DFT results

- Mo5WN3 [P3m1, No. 156]: PBEsol density of states within about 0.4 eV of the Fermi level 0.573 states/eV per atom
- AlZnNb4C2 [P-6m2, No. 187], neutral Nb vacancy (VNb) (site 1 of 2), 32-atom cell: MS1 density of states within about 0.4 eV of the Fermi level 0.405 states/eV per atom